Calculated properties

optB88-vdW//rev-vdW-DF2 run on reaction CH3OH* → CH3* + OH* on Ru(10-15) precovered with 1.2 dmbd per nm², 1.69 nm² cell, dmbd: 2,3-dimethylbutadiene (remark: not checked against measurements) finished: reaction energy (each species adsorbed separately) = -1.44 eV